Simulation summary

A Ga atom (bonded to 4 O; 2.90 Å from the defect) at an O vacancy (charge 0; the missing O was bonded to 2 In and 1 Ga; nearest metals In at 1.5 Å, In at 2.0 Å, Ga at 2.9 Å, Ga at 3.2 Å and In at 3.2 Å) in low-density amorphous structure of InGaZnO4 at 5.53 grams per cubic centimetre was studied in r2SCAN (remark: not checked against measurements; a learned potential made the glass; with the core hole its sign may differ), where its initial-state Ga 1s core-level shift (CLS) from the mean Ga binding energy in the defect-free film equals 0.11 eV and its ΔE_B(Ga 1s, initial state) with respect to the same site in the defect-free cell equals 0.14 eV. A Ga atom (neighbours O at 1.82, 1.83, 1.88 and 1.96 Å; nearest metal Ga at 3.16 Å; 2.49 Å from the defect) at interstitial H (charge +1; as a hydroxyl; nearest metals Ga at 2.5 Å, Ga at 2.7 Å, Ga at 2.8 Å, Ga at 2.8 Å and Ga at 2.8 Å) in am-Ga2O3 was studied in r2SCAN (remark: not checked against measurements; a learned potential made the glass; without the cell's charged background, about 0.2 eV higher per unit of positive charge; with the core hole its sign may differ), where its initial-state Ga 1s core-level shift (CLS) from the mean Ga binding energy in the defect-free film equals 0.48 eV and its ΔE_B(Ga 1s, initial state) with respect to the same site in the defect-free cell equals 0.55 eV. A Ga atom (bonded to 4 O; 2.51 Å from the defect) at interstitial H (charge -1; as a hydroxyl; nearest metals Ga at 2.4 Å, Ga at 2.5 Å, Ga at 2.5 Å, Ga at 2.7 Å and In at 3.3 Å) in amorphous In-Ga-Zn oxide (In:Ga:Zn = 1:3:2) was studied in r2SCAN (remark: not checked against measurements; a learned potential made the glass; it may ionize in a larger cell; metals trap two of the electrons, and in HSE06 such forms are almost never as stable as charge +1; without the cell's charged background, about 0.2 eV higher per unit of positive charge; with the core hole its sign may differ), where its initial-state Ga 1s core-level shift (CLS) from the mean Ga binding energy in the defect-free film equals 0.17 eV and its ΔE_B(Ga 1s, initial state) with respect to the same site in the defect-free cell equals 0.26 eV. A Ga atom (bonded to 4 O; 3.86 Å from the defect) at an O vacancy holding one H (charge +1; as H on metal; the missing O was bonded to 1 Ga and 3 Zn; nearest metals Ga at 1.7 Å, Zn at 2.1 Å, Zn at 2.4 Å, Zn at 2.8 Å and Zn at 3.3 Å) in amorphous In-Ga-Zn oxide (In:Ga:Zn = 1:3:6) was studied in r2SCAN (remark: not checked against measurements; a learned potential made the glass; without the cell's charged background, about 0.2 eV higher per unit of positive charge; with the core hole its sign may differ), where its initial-state Ga 1s core-level shift (CLS) from the mean Ga binding energy in the defect-free film equals 0.05 eV and its ΔE_B(Ga 1s, initial state) with respect to the same site in the defect-free cell equals 0.09 eV. Within r2SCAN, a Ga atom (bonded to 5 O; 3.41 Å from the defect) at interstitial H (charge -1; as H on metal; nearest metals In at 1.7 Å, In at 2.1 Å, Zn at 2.5 Å, In at 3.2 Å and In at 3.4 Å) in non-crystalline In–Ga–Zn oxide with [In]:[Ga]:[Zn] = 2:1:1 (remark: not checked against measurements; a learned potential made the glass; usually not the lowest form at this charge; includes a lasting rearrangement of the glass; without the cell's charged background, about 0.2 eV higher per unit of positive charge; with the core hole its sign may differ) is found to have an initial-state Ga 1s core-level shift (CLS) from the mean Ga binding energy in the defect-free film of -0.01 eV and a ΔE_B(Ga 1s, initial state) with respect to the same site in the defect-free cell of 0.05 eV. A Ga atom (bonded to 4 O; 3.51 Å from the defect) at an O vacancy holding one H (charge +1; as H on metal; the missing O was bonded to 1 In and 3 Zn; nearest metals Zn at 2.0 Å, In at 2.1 Å, Zn at 2.4 Å, Zn at 2.5 Å and Zn at 3.4 Å) in non-crystalline In–Ga–Zn oxide with [In]:[Ga]:[Zn] = 3:1:2 was studied in r2SCAN (remark: not checked against measurements; a learned potential made the glass; without the cell's charged background, about 0.2 eV higher per unit of positive charge; with the core hole its sign may differ), where its initial-state Ga 1s core-level shift (CLS) from the mean Ga binding energy in the defect-free film equals -0.25 eV and its ΔE_B(Ga 1s, initial state) with respect to the same site in the defect-free cell equals 0.06 eV.